{"formula": "tetragonal Br6K2Se(201) surface", "sg": "P4/mnc", "case": "terminated by a half layer of Br, with a half layer of Br, a half layer of K2Br2, a half layer of Br, Se, a half layer of Br and K2Br2 beneath", "xc": "r2SCAN+rVV10", "surface formation energy [J/m2]": 0.2}
{"formula": "hexagonal BO3SbSr3", "sg": "P63/mmc", "case": "vacancy on the antimony sublattice (VSb), at the chemical potential limit most favorable to the defect", "xc": "r2SCAN with HSE06 band edges", "midgap formation energy [eV]": 1.50}